[GGA-PBEsol] CuAl2 in I4/mcm, random substitution of aluminum by phosphorus, 9% of Al sites, equivalent to 6.2 per 100 total lattice sites: typical P–P NN distance = 3.87 Å, typical d_NN(P→Cu) = 2.44 Å, typical d_NN(P→Al) = 2.51 Å, typical Cu–Cu NN distance = 2.42 Å, typical d_NN(Cu→Al) = 2.52 Å, typical Al–Al NN distance = 2.70 Å
[DD-PBE0 on HSE06 geometries] monoclinic HfO2, calcium-niobium pair (Ca_Hf–Nb_Hf), charge 0, spin 1/2, about C1 symmetry, nucleus: Hf with 7 O at 2.04 to 2.20 Å, 2.09 Å from the atom with the most spin (remark: this charge is never the stable one; the isotropic part lacks core polarization): ¹⁷⁷Hf isotropic hyperfine parameter a_iso = -21.3 MHz, ¹⁷⁷Hf dipolar HFC A_dip (A∥ = A_iso + 2A_dip) = -0.77 MHz
[r2SCAN+rVV10] RuCp2 adsorbed on InP(100)-(2×2), ending in P dimers with one H each, 0.72 intact molecules per nm²: adsorption-induced deformation energy of the surface = 0.00 eV, adsorbate distortion energy = 0.01 eV, interaction energy of the strained adsorbate and surface in the distortion/interaction analysis = -0.66 eV, adsorption energy contribution from nonlocal vdW correlation = -0.47 eV
[r2SCAN+rVV10 on r2SCAN geometries] Ir interstitial in a-GeSe, in charge state +2, E_F = (E_VBM + E_CBM)/2, averaged over the most favourable site per cell (remark: not checked against measurements; a learned potential made the glass; charge or spin leaves the guest in some cells): heat of solution relative to bulk Ir = -0.19 eV, E_sol vs. isolated Ir atom = -7.77 eV
[HSE06 on r2SCAN geometries] a-GaZnO (Ga:Zn = 1:5), O atom (bonded to 1 Ga and 3 Zn; 3.58 Å from the defect) at an O vacancy (charge +2; the missing O was bonded to 1 Ga and 3 Zn; nearest metals Zn at 2.0 Å, Zn at 2.4 Å, Zn at 2.6 Å, Ga at 2.6 Å and Zn at 3.0 Å) (remark: such values missed their lab check; a learned potential made the glass): ¹⁷O quadrupolar coupling constant C_Q = 3.89 MHz
[ωB97M-V/C-PCM//B3LYP-D4] Si–H oxidation reaction between Si(OH)3-H and H2SO5 in water, microsolvated by 3 additional waters, 1 M etchant with its components preassociated, oxidation via a stepwise route (remark: this method missed its lab check; the change with temperature is unreliable): decadic logarithm of the Eyring–Polanyi rate per bond in s⁻¹ at 80 °C with the pre-formed etchant complex at 1 mol dm⁻³ = -3.5, decadic logarithm of the Eyring–Polanyi rate per bond in s⁻¹ at 130 °C with the pre-formed etchant complex at 1 mol dm⁻³ = -2.6
[LAK on r2SCAN geometries] amorphous In-Ga oxide (In:Ga = 1:2), O atom (bonded to 1 In and 2 Ga; 3.46 Å from the defect) at an O vacancy holding two H (charge +2; as one H on metal and a hydroxyl; the missing O was bonded to 3 Ga; nearest metals Ga at 1.8 Å, Ga at 2.3 Å, Ga at 2.7 Å, Ga at 3.0 Å and Ga at 3.0 Å) (remark: such values missed their lab check; a learned potential made the glass): ¹⁷O quadrupolar coupling constant C_Q = 4.01 MHz
[rev-vdW-DF2] NiCl on Al/Ni-terminated NiAl(110) with 7.5 preadsorbed Cl atoms/nm², surface cell area 0.94 nm²: net charge of the adsorbed species by Bader analysis = -1.02 e, Δφ on adsorption = 0.76 eV, upper end of the adsorbate's harmonic vibrational spectrum = 423 cm⁻¹
[rev-vdW-DF2] α-cristobalite SiO2(101) with 4.9 single silanols per nm², band of the bend of CH bonded to two C and Hf (the 7th highest in wavenumber of 7 such; 2 modes per cell) at the reacting site after the step O-H* + Hf(MeCp)2Me(OMe) → O-Hf(MeCp)Me(OMe)* + MeCpH, 1.6 nm² cell (remark: not checked against measurements; the product may have lower forms): infrared band strength per cell for out-of-plane polarisation = 31 km/mol
[LDA] perovskite BaTiO3 with 1 C for Ti in 8 formula units, stress-free, space group R3m, pseudocubic axes a ≤ b ≤ c (remark: not checked against measurements; functionals give different forms of the perovskite cell): lattice parameter along the a axis = 3.961 Å, b = 3.961 Å, length of lattice vector c = 3.961 Å, unit-cell volume per formula unit (V/Z) = 62.12 Å^3, average cation–anion–cation bond angle between linked octahedra = 169.0 degrees, max. cell-angle deviation from 90° = 0.6 degrees
[r2SCAN on r2SCAN+rVV10 geometries] (111) facet of In2O3 in the bixbyite structure, hydroxylated to 3.4 bridging OH per nm², F atom (in F5W; bonded to W; F-W 1.84 Å; one of 2 alike) of the adsorbed product of the step O-H* + WF6 → O-WF5* + HF, 0.56 nm⁻² coverage (remark: the product may have lower forms): ground-state q_Bader(F) = -0.59 e
[ωB97M-V//ωB97X-D3(BJ)] gas-phase dissociative electron attachment e⁻ + SeH(NHtBu) → SeH + NHtBu⁻ (remark: not checked against measurements): 0 K thermochemical threshold energy = 1.47 eV